Computed values

With PET-OMAD-S (machine-learned potential), we obtain for W2AuAl5 (space group P4/mmm) a compression modulus of 159 GPa.
With MACE-MPA-0 (machine-learned potential), we obtain for Cs5AuSb2 (space group R-3m) a compression modulus of 15 GPa.
With Stillinger-Weber (force field), we obtain for Cd2ZnSe3 (space group Imm2) a compression modulus of 57 GPa.
Calculations on KN2O8Sb (space group R-3) with PET-OMat-S (machine-learned potential) yield a compression modulus of 42 GPa.